1. Li2BeZnGa2As4 in P-4m2: r2SCAN+rVV10 ε_static (point-charge screening) 13.8
2. monoclinic LiBiSe2 in C2/c: r2SCAN+rVV10 ε_static (point-charge screening) 115.2
3. tetragonal Al4SnSb2Te in P-42m: DFT (r2SCAN) ε_static (point-charge screening) 12.3
4. InAl4Sb5 in Imm2: r2SCAN+rVV10 ε_static (point-charge screening) 12.3
5. tetragonal RbBaZrNbO6 in P4/nmm: DFT (r2SCAN) ε_static (point-charge screening) 111.4
6. Y2Se3 in C2/c: r2SCAN+rVV10 ε_static (point-charge screening) 16.1
7. tetragonal SnGe2Si in I-42d: DFT (r2SCAN) ε_static (point-charge screening) 16.5
8. orthorhombic Mg3Se2S in Immm: r2SCAN+rVV10 ε_static (point-charge screening) 16.2